Calculated properties

Y4Hf3Si3O18 (space group Cm) was studied in r2SCAN, where its V/N equals 12 Å³ per atom.